DFT results

crystal	symmetry	case	functional	remark	strain normal to the (001) plane [%]
YNi2Si2	I4/mmm	+0.75% biaxial strain in the (001) plane	GGA-PBEsol	-	-0.656
tetragonal Au1 Co1 La2 Sb4	P-4m2	under biaxial strain of +1.5% in the (001) plane	DFT-LDA	-	-2.005
half-Heusler DyPtBi	-	under biaxial strain of -0.5% in the (001) plane	GGA-PBE	doubtful: the cells may be in different spin or electronic states, so their differences needn't come from the stated change	0.763
TiNb3Co4	P4/mmm	+1% biaxial strain in the (001) plane	GGA-PBE	-	-1.155
tetragonal F7 Rb3 Ti1	P4/mbm	under biaxial strain of +0.5% in the (001) plane	GGA-PBE	-	-0.409
tetragonal hafnium(IV) oxide (HfO₂)	P4₂/nmc	under biaxial strain of +0.75% in the (001) plane	DFT-LDA	-	-0.309
tetragonal Ca1 O9 Pb2 Ta3	P4/mmm	under biaxial strain of +0.5% in the (001) plane	GGA-PBEsol	-	-0.266
tetragonal Nb3 Si1	I-4	under biaxial strain of -1.5% in the (001) plane	GGA-PBE	-	1.502
tetragonal Hf3 O8 Zr1	P-42m	under biaxial strain of +1.6% in the (001) plane	GGA-PBE	-	-0.597
tetragonal Be2 Ge1 Li1 Si1	P4/nmm	under biaxial strain of -1% in the (001) plane	GGA-PBE	-	0.321
tetragonal Ga1 In2 Sb3	I-4m2	under biaxial strain of +1% in the (001) plane	GGA-PBE	-	-1.023
Ba2TiSnO6	P4/mmm	+0.5% biaxial strain in the (001) plane	GGA-PBEsol	-	-0.325
tetragonal In1 K1 Se2	I-42d	under biaxial strain of +2% in the (001) plane	GGA-PBE	-	-3.715
rutile vanadium(IV) oxide	-	under biaxial strain of +1% in the (001) plane	r2SCAN meta-GGA	doubtful	-0.819
tetragonal hafnium zirconate (HfZrO₄)	P-4m2	under biaxial strain of +1.6% in the (001) plane	GGA-PBEsol	-	-0.615
tetragonal potassium tetrafluoropalladate(II) (K₂PdF₄)	I4/mmm	under biaxial strain of -1% in the (001) plane	GGA-PBE	-	0.790
L10 platinum manganese	-	under biaxial strain of +3% in the (001) plane	GGA-PBEsol	doubtful: the run may have ended in a false, metastable or unconverged electronic or spin state	-3.285
tetragonal Al5 Cu1 Nb1 Ti1	P4/mmm	under biaxial strain of +1% in the (001) plane	r2SCAN meta-GGA	-	-0.607
tetragonal Al2 Ga1 In3 Sb6	P-4m2	under biaxial strain of +2% in the (001) plane	GGA-PBEsol	-	-2.204
tetragonal Ba1 Cs2 I6 Sn1	P4/m	under biaxial strain of -1% in the (001) plane	GGA-PBEsol	-	0.373
Ti4Co5Pt	P4/mmm	+1% biaxial strain in the (001) plane	GGA-PBE	-	-0.837
Ta3WMo4N4	P4mm	+1.5% biaxial strain in the (001) plane	GGA-PBEsol	-	-1.084
MnO2	P42nm	-2% biaxial strain in the (001) plane	GGA-PBE	-	1.586
MgZnTe2	P-4m2	+3% biaxial strain in the (001) plane	GGA-PBEsol	-	-3.721